First-principles data

Within HSE06, As on Ga's site near the interface of Al2O3 on As-terminated In0.5Ga0.5As(001) (2.2 Å into the In0.5Ga0.5As from interface 2, the lower As-terminated (001) face of In0.5Ga0.5As against Al2O3, at a site bonded to 4 As) (remark: one site in one model; this method missed its lab check) is found to have an E(+1/0) − EV, with EV of In0.5Ga0.5As of 0.29 eV, a (+1/0) charge transition level below the CBM of In0.5Ga0.5As of 0.23 eV, a (+1/0) charge transition level above the a-Al2O3 VBM of 3.87 eV and an EC − Et (+1/0, a-Al2O3) of 1.57 eV.